Relaxed structures from a DFT study of HCO adsorbed on Ir(111) precovered with 1.2 (EtCp) per nm²

They can include metastable forms and reference structures, such as a clean host or a free molecule. Learned potentials proposed many of the starting structures, and made any amorphous part.

A slab (C15H19Ir150O), relaxed in rev-vdW-DF2 with the first 100 atoms held:
185
Lattice="13.643 0 0 -6.8215 11.8152 0 0 0 30" pbc="T T F"
Ir 1.364 0.788 6
Ir 4.093 0.788 6
Ir 6.821 0.788 6
Ir 9.55 0.788 6
Ir 12.279 0.788 6
Ir 0 3.151 6
Ir 2.729 3.151 6
Ir 5.457 3.151 6
Ir 8.186 3.151 6
Ir 10.914 3.151 6
Ir -1.364 5.514 6
Ir 1.364 5.514 6
Ir 4.093 5.514 6
Ir 6.822 5.514 6
Ir 9.55 5.514 6
Ir -2.729 7.877 6
Ir 0 7.877 6
Ir 2.729 7.877 6
Ir 5.457 7.877 6
Ir 8.186 7.877 6
Ir -4.093 10.24 6
Ir -1.364 10.24 6
Ir 1.364 10.24 6
Ir 4.093 10.24 6
Ir 6.822 10.24 6
Ir 0 0 8.228
Ir 2.729 0 8.228
Ir 5.457 0 8.228
Ir 8.186 0 8.228
Ir 10.914 0 8.228
Ir -1.364 2.363 8.228
Ir 1.364 2.363 8.228
Ir 4.093 2.363 8.228
Ir 6.822 2.363 8.228
Ir 9.55 2.363 8.228
Ir -2.729 4.726 8.228
Ir 0 4.726 8.228
Ir 2.729 4.726 8.228
Ir 5.457 4.726 8.228
Ir 8.186 4.726 8.228
Ir -4.093 7.089 8.228
Ir -1.364 7.089 8.228
Ir 1.364 7.089 8.228
Ir 4.093 7.089 8.228
Ir 6.821 7.089 8.228
Ir -5.457 9.452 8.228
Ir -2.729 9.452 8.228
Ir 0 9.452 8.228
Ir 2.729 9.452 8.228
Ir 5.457 9.452 8.228
Ir 0 1.575 10.456
Ir 2.729 1.575 10.456
Ir 5.457 1.575 10.456
Ir 8.186 1.575 10.456
Ir 10.914 1.575 10.456
Ir -1.364 3.938 10.456
Ir 1.364 3.938 10.456
Ir 4.093 3.938 10.456
Ir 6.822 3.938 10.456
Ir 9.55 3.938 10.456
Ir -2.729 6.301 10.456
Ir 0 6.301 10.456
Ir 2.729 6.301 10.456
Ir 5.457 6.301 10.456
Ir 8.186 6.301 10.456
Ir -4.093 8.665 10.456
Ir -1.364 8.665 10.456
Ir 1.364 8.665 10.456
Ir 4.093 8.665 10.456
Ir 6.821 8.665 10.456
Ir -5.457 11.027 10.456
Ir -2.729 11.027 10.456
Ir 0 11.027 10.456
Ir 2.729 11.027 10.456
Ir 5.457 11.027 10.456
Ir 1.364 0.788 12.684
Ir 4.093 0.788 12.684
Ir 6.821 0.788 12.684
Ir 9.55 0.788 12.684
Ir 12.279 0.788 12.684
Ir 0 3.151 12.684
Ir 2.729 3.151 12.684
Ir 5.457 3.151 12.684
Ir 8.186 3.151 12.684
Ir 10.914 3.151 12.684
Ir -1.364 5.514 12.684
Ir 1.364 5.514 12.684
Ir 4.093 5.514 12.684
Ir 6.822 5.514 12.684
Ir 9.55 5.514 12.684
Ir -2.729 7.877 12.684
Ir 0 7.877 12.684
Ir 2.729 7.877 12.684
Ir 5.457 7.877 12.684
Ir 8.186 7.877 12.684
Ir -4.093 10.24 12.684
Ir -1.364 10.24 12.684
Ir 1.364 10.24 12.684
Ir 4.093 10.24 12.684
Ir 6.822 10.24 12.684
Ir 0.002 0.006 14.894
Ir -1.358 2.36 14.89
Ir 1.352 2.354 14.895
Ir 4.091 2.364 14.898
Ir 6.822 2.361 14.891
Ir 9.549 2.365 14.896
Ir -2.715 4.724 14.927
Ir -0.007 4.72 14.912
Ir 2.732 4.733 14.888
Ir 5.465 4.741 14.902
Ir 8.19 4.753 14.918
Ir -1.36 7.098 14.905
Ir 1.369 7.113 14.919
Ir 4.103 7.095 14.899
Ir 6.828 7.094 14.92
Ir 9.538 7.088 14.907
Ir -2.726 9.449 14.909
Ir 2.715 9.441 14.91
Ir 8.174 9.444 14.914
Ir 0.004 9.453 14.918
Ir 5.473 9.451 14.918
Ir -4.094 11.813 14.899
Ir -1.349 11.81 14.909
Ir 1.354 11.8 14.9
Ir 4.092 11.805 14.892
Ir 2.757 11.044 17.05
Ir 2.733 1.581 17.084
Ir 5.45 1.597 17.074
Ir 8.184 1.595 17.068
Ir 10.877 1.556 17.059
Ir -1.37 3.946 17.137
Ir 4.087 3.932 17.08
Ir 6.821 3.904 17.056
Ir 9.556 3.926 17.073
Ir 1.408 3.953 17.053
Ir -2.723 6.3 17.071
Ir 0.003 6.278 17.062
Ir 2.742 6.288 17.069
Ir -4.073 8.688 17.056
Ir 4.079 8.677 17.052
Ir -5.456 11.069 17.075
Ir -2.761 11.052 17.056
Ir 5.455 11.052 17.071
Ir 5.445 6.281 17.152
Ir -1.383 8.647 17.155
Ir -0.003 1.598 17.266
Ir 8.201 6.273 17.312
Ir 1.378 8.639 17.317
Ir 6.811 8.697 17.259
Ir -0.012 11.057 17.251
C -0.39 2.268 19.052
O -1.016 3.357 19.216
C 5.957 6.595 19.197
C -0.873 8.967 19.197
C 7.349 6.033 19.347
C 8.283 7.132 19.332
C 6.12 8.079 19.259
C 0.517 8.401 19.349
C 7.519 8.41 19.304
C 1.453 9.498 19.336
C -0.706 10.451 19.256
C 0.693 10.777 19.303
H 9.509 4.103 19.484
H 2.675 6.496 19.49
H 6.969 3.937 19.619
H 0.14 6.298 19.601
H 5.333 8.728 19.648
H -1.494 11.103 19.637
H 7.921 9.327 19.735
H 1.099 11.695 19.728
H 5.184 6.149 19.837
H 9.28 7.081 19.771
H -1.647 8.528 19.841
H 2.45 9.45 19.778
H -0.094 1.736 19.98
C 7.524 4.752 20.128
C 0.684 7.115 20.123
C 8.949 4.309 20.419
C 2.108 6.676 20.427
H 8.954 3.38 21.008
H 9.517 5.071 20.975
H 2.11 5.734 20.994
H 2.657 7.433 21.01
H 6.989 4.91 21.087
H 0.136 7.259 21.076

A slab (C15H19Ir150O), relaxed in rev-vdW-DF2 with the first 100 atoms held:
185
Lattice="13.643 0 0 -6.8215 11.8152 0 0 0 30" pbc="T T F"
Ir 1.364 0.788 6
Ir 4.093 0.788 6
Ir 6.821 0.788 6
Ir 9.55 0.788 6
Ir 12.279 0.788 6
Ir 0 3.151 6
Ir 2.729 3.151 6
Ir 5.457 3.151 6
Ir 8.186 3.151 6
Ir 10.914 3.151 6
Ir -1.364 5.514 6
Ir 1.364 5.514 6
Ir 4.093 5.514 6
Ir 6.822 5.514 6
Ir 9.55 5.514 6
Ir -2.729 7.877 6
Ir 0 7.877 6
Ir 2.729 7.877 6
Ir 5.457 7.877 6
Ir 8.186 7.877 6
Ir -4.093 10.24 6
Ir -1.364 10.24 6
Ir 1.364 10.24 6
Ir 4.093 10.24 6
Ir 6.822 10.24 6
Ir 0 0 8.228
Ir 2.729 0 8.228
Ir 5.457 0 8.228
Ir 8.186 0 8.228
Ir 10.914 0 8.228
Ir -1.364 2.363 8.228
Ir 1.364 2.363 8.228
Ir 4.093 2.363 8.228
Ir 6.822 2.363 8.228
Ir 9.55 2.363 8.228
Ir -2.729 4.726 8.228
Ir 0 4.726 8.228
Ir 2.729 4.726 8.228
Ir 5.457 4.726 8.228
Ir 8.186 4.726 8.228
Ir -4.093 7.089 8.228
Ir -1.364 7.089 8.228
Ir 1.364 7.089 8.228
Ir 4.093 7.089 8.228
Ir 6.821 7.089 8.228
Ir -5.457 9.452 8.228
Ir -2.729 9.452 8.228
Ir 0 9.452 8.228
Ir 2.729 9.452 8.228
Ir 5.457 9.452 8.228
Ir 0 1.575 10.456
Ir 2.729 1.575 10.456
Ir 5.457 1.575 10.456
Ir 8.186 1.575 10.456
Ir 10.914 1.575 10.456
Ir -1.364 3.938 10.456
Ir 1.364 3.938 10.456
Ir 4.093 3.938 10.456
Ir 6.822 3.938 10.456
Ir 9.55 3.938 10.456
Ir -2.729 6.301 10.456
Ir 0 6.301 10.456
Ir 2.729 6.301 10.456
Ir 5.457 6.301 10.456
Ir 8.186 6.301 10.456
Ir -4.093 8.665 10.456
Ir -1.364 8.665 10.456
Ir 1.364 8.665 10.456
Ir 4.093 8.665 10.456
Ir 6.821 8.665 10.456
Ir -5.457 11.027 10.456
Ir -2.729 11.027 10.456
Ir 0 11.027 10.456
Ir 2.729 11.027 10.456
Ir 5.457 11.027 10.456
Ir 1.364 0.788 12.684
Ir 4.093 0.788 12.684
Ir 6.821 0.788 12.684
Ir 9.55 0.788 12.684
Ir 12.279 0.788 12.684
Ir 0 3.151 12.684
Ir 2.729 3.151 12.684
Ir 5.457 3.151 12.684
Ir 8.186 3.151 12.684
Ir 10.914 3.151 12.684
Ir -1.364 5.514 12.684
Ir 1.364 5.514 12.684
Ir 4.093 5.514 12.684
Ir 6.822 5.514 12.684
Ir 9.55 5.514 12.684
Ir -2.729 7.877 12.684
Ir 0 7.877 12.684
Ir 2.729 7.877 12.684
Ir 5.457 7.877 12.684
Ir 8.186 7.877 12.684
Ir -4.093 10.24 12.684
Ir -1.364 10.24 12.684
Ir 1.364 10.24 12.684
Ir 4.093 10.24 12.684
Ir 6.822 10.24 12.684
Ir 0.002 0.006 14.896
Ir -1.359 2.359 14.891
Ir 1.352 2.353 14.895
Ir 4.091 2.363 14.897
Ir 6.822 2.364 14.896
Ir 9.549 2.364 14.897
Ir -2.715 4.721 14.928
Ir -0.007 4.719 14.91
Ir 2.733 4.732 14.887
Ir 5.465 4.747 14.907
Ir 8.186 4.746 14.905
Ir -1.361 7.098 14.905
Ir 1.367 7.112 14.919
Ir 4.104 7.086 14.908
Ir 6.824 7.089 14.92
Ir 9.537 7.08 14.919
Ir 2.716 9.442 14.909
Ir 5.465 9.448 14.908
Ir 8.18 9.447 14.91
Ir -2.722 9.45 14.905
Ir 0.006 9.452 14.919
Ir -4.094 11.813 14.898
Ir -1.35 11.808 14.909
Ir 1.354 11.799 14.902
Ir 4.093 11.804 14.895
Ir 2.731 1.577 17.084
Ir 5.452 1.598 17.073
Ir 8.185 1.599 17.07
Ir 10.876 1.556 17.059
Ir -1.376 3.943 17.138
Ir 1.405 3.95 17.054
Ir 4.076 3.924 17.072
Ir 6.826 3.902 17.05
Ir 9.556 3.927 17.071
Ir -2.722 6.294 17.074
Ir 0.002 6.276 17.062
Ir 2.73 6.282 17.068
Ir -4.076 8.695 17.058
Ir 4.08 8.679 17.053
Ir 2.76 11.04 17.052
Ir 5.456 11.039 17.073
Ir -5.458 11.055 17.08
Ir -2.76 11.055 17.056
Ir -1.383 8.65 17.153
Ir 6.83 8.698 17.161
Ir -0.003 1.593 17.26
Ir 5.435 6.295 17.255
Ir 8.214 6.304 17.296
Ir 1.373 8.636 17.319
Ir -0.01 11.057 17.252
C -0.379 2.267 19.049
O -1.004 3.355 19.214
C 6.833 8.082 19.201
C -0.884 8.975 19.195
C 6.032 5.823 19.303
C 7.52 5.793 19.32
C 8.01 7.149 19.324
C 5.627 7.202 19.262
C 0.499 8.397 19.35
C 1.447 9.483 19.341
C -0.704 10.459 19.256
C 0.698 10.77 19.306
H 2.61 6.426 19.503
H 0.081 6.3 19.594
H -1.486 11.116 19.64
H 5.437 5.017 19.733
H 4.676 7.565 19.652
H -4.035 8.543 19.656
H 1.112 11.685 19.73
H 8.069 4.957 19.757
H -1.661 8.542 19.839
H 6.834 8.976 19.838
H 2.441 9.428 19.786
H -3.591 6.844 19.9
H -0.073 1.737 19.975
C 0.637 7.105 20.122
C 9.248 7.579 20.071
C 2.047 6.635 20.437
H 2.023 5.699 21.015
H 2.609 7.384 21.017
H 0.084 7.26 21.07
C 8.973 7.731 21.574
H 8.202 8.491 21.768
H 8.631 6.78 22.009
H -3.756 8.038 22.103

A slab (C15H19Ir150O), relaxed in rev-vdW-DF2 with the first 100 atoms held:
185
Lattice="13.643 0 0 -6.8215 11.8152 0 0 0 30" pbc="T T F"
Ir 1.364 0.788 6
Ir 4.093 0.788 6
Ir 6.821 0.788 6
Ir 9.55 0.788 6
Ir 12.279 0.788 6
Ir 0 3.151 6
Ir 2.729 3.151 6
Ir 5.457 3.151 6
Ir 8.186 3.151 6
Ir 10.914 3.151 6
Ir -1.364 5.514 6
Ir 1.364 5.514 6
Ir 4.093 5.514 6
Ir 6.822 5.514 6
Ir 9.55 5.514 6
Ir -2.729 7.877 6
Ir 0 7.877 6
Ir 2.729 7.877 6
Ir 5.457 7.877 6
Ir 8.186 7.877 6
Ir -4.093 10.24 6
Ir -1.364 10.24 6
Ir 1.364 10.24 6
Ir 4.093 10.24 6
Ir 6.822 10.24 6
Ir 0 0 8.228
Ir 2.729 0 8.228
Ir 5.457 0 8.228
Ir 8.186 0 8.228
Ir 10.914 0 8.228
Ir -1.364 2.363 8.228
Ir 1.364 2.363 8.228
Ir 4.093 2.363 8.228
Ir 6.822 2.363 8.228
Ir 9.55 2.363 8.228
Ir -2.729 4.726 8.228
Ir 0 4.726 8.228
Ir 2.729 4.726 8.228
Ir 5.457 4.726 8.228
Ir 8.186 4.726 8.228
Ir -4.093 7.089 8.228
Ir -1.364 7.089 8.228
Ir 1.364 7.089 8.228
Ir 4.093 7.089 8.228
Ir 6.821 7.089 8.228
Ir -5.457 9.452 8.228
Ir -2.729 9.452 8.228
Ir 0 9.452 8.228
Ir 2.729 9.452 8.228
Ir 5.457 9.452 8.228
Ir 0 1.575 10.456
Ir 2.729 1.575 10.456
Ir 5.457 1.575 10.456
Ir 8.186 1.575 10.456
Ir 10.914 1.575 10.456
Ir -1.364 3.938 10.456
Ir 1.364 3.938 10.456
Ir 4.093 3.938 10.456
Ir 6.822 3.938 10.456
Ir 9.55 3.938 10.456
Ir -2.729 6.301 10.456
Ir 0 6.301 10.456
Ir 2.729 6.301 10.456
Ir 5.457 6.301 10.456
Ir 8.186 6.301 10.456
Ir -4.093 8.665 10.456
Ir -1.364 8.665 10.456
Ir 1.364 8.665 10.456
Ir 4.093 8.665 10.456
Ir 6.821 8.665 10.456
Ir -5.457 11.027 10.456
Ir -2.729 11.027 10.456
Ir 0 11.027 10.456
Ir 2.729 11.027 10.456
Ir 5.457 11.027 10.456
Ir 1.364 0.788 12.684
Ir 4.093 0.788 12.684
Ir 6.821 0.788 12.684
Ir 9.55 0.788 12.684
Ir 12.279 0.788 12.684
Ir 0 3.151 12.684
Ir 2.729 3.151 12.684
Ir 5.457 3.151 12.684
Ir 8.186 3.151 12.684
Ir 10.914 3.151 12.684
Ir -1.364 5.514 12.684
Ir 1.364 5.514 12.684
Ir 4.093 5.514 12.684
Ir 6.822 5.514 12.684
Ir 9.55 5.514 12.684
Ir -2.729 7.877 12.684
Ir 0 7.877 12.684
Ir 2.729 7.877 12.684
Ir 5.457 7.877 12.684
Ir 8.186 7.877 12.684
Ir -4.093 10.24 12.684
Ir -1.364 10.24 12.684
Ir 1.364 10.24 12.684
Ir 4.093 10.24 12.684
Ir 6.822 10.24 12.684
Ir 13.638 0.003 14.896
Ir -1.365 2.388 14.922
Ir 1.364 2.366 14.884
Ir 4.1 2.366 14.889
Ir 6.824 2.364 14.891
Ir 9.551 2.369 14.903
Ir -2.73 4.726 14.922
Ir -0.014 4.72 14.91
Ir 2.732 4.734 14.896
Ir 5.457 4.716 14.895
Ir 8.185 4.724 14.908
Ir -4.079 7.083 14.908
Ir -1.369 7.074 14.907
Ir 1.365 7.099 14.908
Ir 4.102 7.097 14.928
Ir 6.808 7.075 14.918
Ir -2.723 9.444 14.885
Ir 0.016 9.435 14.915
Ir 2.728 9.447 14.917
Ir 5.437 9.44 14.913
Ir 8.181 9.448 14.892
Ir -4.09 11.813 14.89
Ir -1.356 11.81 14.895
Ir 1.374 11.807 14.908
Ir 4.084 11.812 14.905
Ir 0.012 6.299 17.047
Ir 2.713 6.262 17.045
Ir 8.178 6.329 17.048
Ir 5.454 1.539 17.065
Ir 0.025 1.569 17.072
Ir 2.731 1.571 17.079
Ir 8.168 1.58 17.079
Ir 10.917 1.552 17.058
Ir 1.398 3.918 17.072
Ir 9.521 3.914 17.148
Ir 5.478 6.335 17.112
Ir -4.094 8.694 17.075
Ir -1.387 8.684 17.066
Ir 6.847 8.682 17.072
Ir -5.446 11.037 17.08
Ir -2.738 11.025 17.076
Ir -0.036 11.042 17.059
Ir 5.491 11.047 17.058
Ir 4.08 3.912 17.182
Ir 6.812 3.908 17.185
Ir 2.73 11.057 17.161
Ir -1.351 3.906 17.32
Ir -2.739 6.331 17.254
Ir 1.336 8.661 17.251
Ir 4.115 8.686 17.3
C 5.448 4.326 18.747
O 5.457 5.608 19.078
C 10.03 4.237 19.194
C 2.709 10.444 19.202
C -1.288 4.778 19.339
C 10.19 5.722 19.253
C -2.054 6.053 19.305
C 1.934 8.18 19.301
C 3.42 8.163 19.325
C 3.895 9.523 19.346
C 1.51 9.553 19.258
C 11.422 3.678 19.351
H -0.04 1.776 19.545
H 6.627 8.591 19.474
H 11.07 1.577 19.61
H 5.443 3.629 19.605
H 9.399 6.368 19.638
H 0.552 9.907 19.645
H 5.538 10.886 19.593
H -1.66 6.973 19.741
H 3.975 7.315 19.732
H 1.349 7.365 19.73
H 9.251 3.796 19.83
H -0.292 4.727 19.78
H 2.696 11.33 19.852
C 11.597 2.401 20.139
C 5.099 10.01 20.117
C 6.184 8.987 20.412
C -0.621 1.984 20.466
H -0.083 2.766 21.024
H 5.798 8.124 20.976
H 7.001 9.446 20.986
H -0.614 1.068 21.073
H 11.033 2.549 21.082
H 4.704 10.41 21.073

A slab (C15H19Ir150O), relaxed in rev-vdW-DF2 with the first 100 atoms held:
185
Lattice="13.643 0 0 -6.8215 11.8152 0 0 0 30" pbc="T T F"
Ir 1.364 0.788 6
Ir 4.093 0.788 6
Ir 6.821 0.788 6
Ir 9.55 0.788 6
Ir 12.279 0.788 6
Ir 0 3.151 6
Ir 2.729 3.151 6
Ir 5.457 3.151 6
Ir 8.186 3.151 6
Ir 10.914 3.151 6
Ir -1.364 5.514 6
Ir 1.364 5.514 6
Ir 4.093 5.514 6
Ir 6.822 5.514 6
Ir 9.55 5.514 6
Ir -2.729 7.877 6
Ir 0 7.877 6
Ir 2.729 7.877 6
Ir 5.457 7.877 6
Ir 8.186 7.877 6
Ir -4.093 10.24 6
Ir -1.364 10.24 6
Ir 1.364 10.24 6
Ir 4.093 10.24 6
Ir 6.822 10.24 6
Ir 0 0 8.228
Ir 2.729 0 8.228
Ir 5.457 0 8.228
Ir 8.186 0 8.228
Ir 10.914 0 8.228
Ir -1.364 2.363 8.228
Ir 1.364 2.363 8.228
Ir 4.093 2.363 8.228
Ir 6.822 2.363 8.228
Ir 9.55 2.363 8.228
Ir -2.729 4.726 8.228
Ir 0 4.726 8.228
Ir 2.729 4.726 8.228
Ir 5.457 4.726 8.228
Ir 8.186 4.726 8.228
Ir -4.093 7.089 8.228
Ir -1.364 7.089 8.228
Ir 1.364 7.089 8.228
Ir 4.093 7.089 8.228
Ir 6.821 7.089 8.228
Ir -5.457 9.452 8.228
Ir -2.729 9.452 8.228
Ir 0 9.452 8.228
Ir 2.729 9.452 8.228
Ir 5.457 9.452 8.228
Ir 0 1.575 10.456
Ir 2.729 1.575 10.456
Ir 5.457 1.575 10.456
Ir 8.186 1.575 10.456
Ir 10.914 1.575 10.456
Ir -1.364 3.938 10.456
Ir 1.364 3.938 10.456
Ir 4.093 3.938 10.456
Ir 6.822 3.938 10.456
Ir 9.55 3.938 10.456
Ir -2.729 6.301 10.456
Ir 0 6.301 10.456
Ir 2.729 6.301 10.456
Ir 5.457 6.301 10.456
Ir 8.186 6.301 10.456
Ir -4.093 8.665 10.456
Ir -1.364 8.665 10.456
Ir 1.364 8.665 10.456
Ir 4.093 8.665 10.456
Ir 6.821 8.665 10.456
Ir -5.457 11.027 10.456
Ir -2.729 11.027 10.456
Ir 0 11.027 10.456
Ir 2.729 11.027 10.456
Ir 5.457 11.027 10.456
Ir 1.364 0.788 12.684
Ir 4.093 0.788 12.684
Ir 6.821 0.788 12.684
Ir 9.55 0.788 12.684
Ir 12.279 0.788 12.684
Ir 0 3.151 12.684
Ir 2.729 3.151 12.684
Ir 5.457 3.151 12.684
Ir 8.186 3.151 12.684
Ir 10.914 3.151 12.684
Ir -1.364 5.514 12.684
Ir 1.364 5.514 12.684
Ir 4.093 5.514 12.684
Ir 6.822 5.514 12.684
Ir 9.55 5.514 12.684
Ir -2.729 7.877 12.684
Ir 0 7.877 12.684
Ir 2.729 7.877 12.684
Ir 5.457 7.877 12.684
Ir 8.186 7.877 12.684
Ir -4.093 10.24 12.684
Ir -1.364 10.24 12.684
Ir 1.364 10.24 12.684
Ir 4.093 10.24 12.684
Ir 6.822 10.24 12.684
Ir 0.002 0.005 14.893
Ir 2.727 -0.001 14.897
Ir -1.358 2.361 14.891
Ir 1.351 2.355 14.896
Ir 4.093 2.363 14.901
Ir 6.822 2.362 14.89
Ir 9.549 2.365 14.897
Ir -2.716 4.724 14.928
Ir -0.008 4.722 14.915
Ir 2.732 4.73 14.885
Ir 5.465 4.74 14.901
Ir 8.191 4.752 14.916
Ir -1.361 7.098 14.907
Ir 1.371 7.105 14.913
Ir 4.102 7.094 14.899
Ir 6.828 7.094 14.921
Ir 9.538 7.087 14.908
Ir -2.724 9.447 14.907
Ir 2.716 9.442 14.911
Ir 8.175 9.444 14.913
Ir 0.005 9.453 14.918
Ir 5.474 9.45 14.917
Ir -1.343 11.805 14.915
Ir 1.353 11.801 14.899
Ir 4.092 11.806 14.892
Ir 4.084 8.675 17.049
Ir 2.753 11.05 17.049
Ir 2.729 1.581 17.082
Ir 5.453 1.596 17.074
Ir 8.184 1.592 17.071
Ir 10.877 1.557 17.058
Ir -1.369 3.947 17.138
Ir 4.087 3.934 17.081
Ir 6.822 3.906 17.055
Ir 9.556 3.926 17.073
Ir 1.409 3.955 17.056
Ir -2.722 6.3 17.073
Ir 0.006 6.276 17.063
Ir 2.742 6.285 17.07
Ir -4.073 8.687 17.054
Ir -2.76 11.048 17.055
Ir -5.458 11.07 17.074
Ir 5.454 11.052 17.07
Ir 5.443 6.283 17.153
Ir -1.391 8.662 17.158
Ir -0.002 1.597 17.264
Ir 8.2 6.272 17.313
Ir 1.382 8.644 17.259
Ir 6.815 8.698 17.262
Ir -0.02 11.059 17.309
C -0.402 2.261 19.051
O -1.028 3.349 19.213
C 5.955 6.601 19.197
C -0.855 8.947 19.199
C 7.343 6.03 19.348
C 8.285 7.122 19.335
C 6.129 8.085 19.26
C 0.513 8.347 19.26
C 7.53 8.405 19.305
C 1.496 9.395 19.303
C -0.646 10.435 19.347
C 0.772 10.695 19.331
H 5.602 1.45 19.499
H 9.503 4.11 19.491
H 6.958 3.932 19.597
H 0.68 7.34 19.646
H -2.649 11.166 19.617
H 5.348 8.739 19.655
H 2.491 9.289 19.736
H 7.939 9.32 19.736
H 5.176 6.161 19.834
H 9.282 7.063 19.774
H -1.621 8.497 19.844
H 1.229 11.585 19.765
H -0.113 1.725 19.98
C 7.508 4.743 20.121
C -1.666 11.226 20.132
C 5.492 0.863 20.434
C 8.93 4.296 20.423
H 6.434 0.959 20.997
H 4.689 1.333 21.018
H 8.926 3.355 20.992
H 9.486 5.047 21.003
H 6.961 4.891 21.074
H -1.803 10.678 21.087

A slab (C14H18Ir150), relaxed in rev-vdW-DF2 with the first 100 atoms held:
182
Lattice="13.643 0 0 -6.8215 11.8152 0 0 0 30" pbc="T T F"
Ir 1.364 0.788 6
Ir 4.093 0.788 6
Ir 6.821 0.788 6
Ir 9.55 0.788 6
Ir 12.279 0.788 6
Ir 0 3.151 6
Ir 2.729 3.151 6
Ir 5.457 3.151 6
Ir 8.186 3.151 6
Ir 10.914 3.151 6
Ir -1.364 5.514 6
Ir 1.364 5.514 6
Ir 4.093 5.514 6
Ir 6.822 5.514 6
Ir 9.55 5.514 6
Ir -2.729 7.877 6
Ir 0 7.877 6
Ir 2.729 7.877 6
Ir 5.457 7.877 6
Ir 8.186 7.877 6
Ir -4.093 10.24 6
Ir -1.364 10.24 6
Ir 1.364 10.24 6
Ir 4.093 10.24 6
Ir 6.822 10.24 6
Ir 0 0 8.228
Ir 2.729 0 8.228
Ir 5.457 0 8.228
Ir 8.186 0 8.228
Ir 10.914 0 8.228
Ir -1.364 2.363 8.228
Ir 1.364 2.363 8.228
Ir 4.093 2.363 8.228
Ir 6.822 2.363 8.228
Ir 9.55 2.363 8.228
Ir -2.729 4.726 8.228
Ir 0 4.726 8.228
Ir 2.729 4.726 8.228
Ir 5.457 4.726 8.228
Ir 8.186 4.726 8.228
Ir -4.093 7.089 8.228
Ir -1.364 7.089 8.228
Ir 1.364 7.089 8.228
Ir 4.093 7.089 8.228
Ir 6.821 7.089 8.228
Ir -5.457 9.452 8.228
Ir -2.729 9.452 8.228
Ir 0 9.452 8.228
Ir 2.729 9.452 8.228
Ir 5.457 9.452 8.228
Ir 0 1.575 10.456
Ir 2.729 1.575 10.456
Ir 5.457 1.575 10.456
Ir 8.186 1.575 10.456
Ir 10.914 1.575 10.456
Ir -1.364 3.938 10.456
Ir 1.364 3.938 10.456
Ir 4.093 3.938 10.456
Ir 6.822 3.938 10.456
Ir 9.55 3.938 10.456
Ir -2.729 6.301 10.456
Ir 0 6.301 10.456
Ir 2.729 6.301 10.456
Ir 5.457 6.301 10.456
Ir 8.186 6.301 10.456
Ir -4.093 8.665 10.456
Ir -1.364 8.665 10.456
Ir 1.364 8.665 10.456
Ir 4.093 8.665 10.456
Ir 6.821 8.665 10.456
Ir -5.457 11.027 10.456
Ir -2.729 11.027 10.456
Ir 0 11.027 10.456
Ir 2.729 11.027 10.456
Ir 5.457 11.027 10.456
Ir 1.364 0.788 12.684
Ir 4.093 0.788 12.684
Ir 6.821 0.788 12.684
Ir 9.55 0.788 12.684
Ir 12.279 0.788 12.684
Ir 0 3.151 12.684
Ir 2.729 3.151 12.684
Ir 5.457 3.151 12.684
Ir 8.186 3.151 12.684
Ir 10.914 3.151 12.684
Ir -1.364 5.514 12.684
Ir 1.364 5.514 12.684
Ir 4.093 5.514 12.684
Ir 6.822 5.514 12.684
Ir 9.55 5.514 12.684
Ir -2.729 7.877 12.684
Ir 0 7.877 12.684
Ir 2.729 7.877 12.684
Ir 5.457 7.877 12.684
Ir 8.186 7.877 12.684
Ir -4.093 10.24 12.684
Ir -1.364 10.24 12.684
Ir 1.364 10.24 12.684
Ir 4.093 10.24 12.684
Ir 6.822 10.24 12.684
Ir 13.637 0.001 14.898
Ir -1.364 2.386 14.924
Ir 1.36 2.365 14.887
Ir 4.096 2.363 14.891
Ir 6.831 2.361 14.895
Ir 9.558 2.367 14.906
Ir -2.724 4.727 14.922
Ir -0.016 4.721 14.909
Ir 2.725 4.734 14.902
Ir 5.46 4.728 14.898
Ir 8.199 4.722 14.907
Ir -4.075 7.082 14.917
Ir -1.367 7.079 14.909
Ir 1.363 7.101 14.916
Ir 4.091 7.107 14.905
Ir 6.822 7.087 14.896
Ir -2.723 9.445 14.891
Ir 0.014 9.438 14.918
Ir 2.728 9.448 14.919
Ir 5.438 9.439 14.916
Ir 8.183 9.45 14.896
Ir -4.091 11.814 14.889
Ir -1.356 11.811 14.898
Ir 1.375 11.809 14.908
Ir 4.086 11.809 14.908
Ir 0.028 1.567 17.075
Ir 2.737 1.573 17.077
Ir 5.454 1.578 17.078
Ir 8.169 1.578 17.08
Ir 10.916 1.552 17.062
Ir 1.388 3.921 17.072
Ir 4.092 3.932 17.081
Ir 6.806 3.933 17.081
Ir 0.013 6.298 17.052
Ir 2.735 6.258 17.054
Ir 5.472 6.288 17.073
Ir 8.153 6.315 17.057
Ir -4.096 8.694 17.079
Ir -1.387 8.687 17.07
Ir 6.838 8.659 17.074
Ir -5.447 11.034 17.081
Ir -2.737 11.034 17.078
Ir 5.494 11.042 17.059
Ir -0.036 11.053 17.062
Ir 9.528 3.917 17.155
Ir 2.733 11.05 17.157
Ir -1.349 3.906 17.32
Ir -2.743 6.33 17.256
Ir 1.337 8.66 17.254
Ir 4.127 8.666 17.311
C 10.042 4.237 19.198
C 2.712 10.447 19.199
C -1.276 4.778 19.339
C 10.203 5.721 19.257
C -2.042 6.053 19.307
C 1.938 8.183 19.304
C 3.426 8.169 19.335
C 3.9 9.53 19.349
C 1.513 9.556 19.258
C 11.435 3.678 19.352
H -0.028 1.77 19.541
H 6.627 8.598 19.516
H 11.082 1.576 19.611
H 9.413 6.368 19.641
H 0.556 9.911 19.645
H 5.539 10.899 19.576
H -1.647 6.973 19.74
H 1.354 7.37 19.736
H 9.264 3.795 19.834
H -0.278 4.727 19.777
H 3.973 7.331 19.771
H 2.698 11.336 19.845
C 11.611 2.399 20.139
C 5.099 10.034 20.117
C 6.186 9.022 20.441
C -0.607 1.982 20.463
H -0.065 2.763 21.017
H 5.801 8.183 21.04
H 7.003 9.501 21
H -0.6 1.067 21.072
H 11.049 2.548 21.084
H 4.698 10.455 21.062
